Task: estimate the DFT-r2SCAN result for NaPb in I41/acd.
Answer: average Bader charge of Na 0.79 e and average Bader charge of Pb -0.79 e